{"compound": "HI* dissociation into H* and I* on C₆H₆-covered Mo(110) (C₆H₆ coverage 1.7 nm⁻²)", "system": "1.75 nm² cell", "method": "r2SCAN+rVV10//rev-vdW-DF2", "remark": "the same calculation in rev-vdW-DF2 missed its lab check on clean surfaces' barriers", "forward barrier Ea,fwd, referenced to the adsorbed reactant [eV]": 0.02, "reverse barrier referenced to the products adsorbed separately [eV]": 2.77}